* low-density a-InGaZnO4 (ρ = 5.24 g/cm³), Ga atom (bonded to 4 O; 2.75 Å from the defect) at an O vacancy (charge 0; the missing O was bonded to 2 Ga and 1 Zn; nearest metals Zn at 1.4 Å, Ga at 1.7 Å, Ga at 2.8 Å, Ga at 3.6 Å and In at 3.7 Å): DFT-r2SCAN (remark: not checked against measurements; a learned potential made the glass; with the core hole its sign may differ) initial-state gallium 1s core-electron binding energy minus its mean value in the film without defects 0.36 eV, initial-state ΔBE(Ga 1s) vs. the same atom without the defect 0.23 eV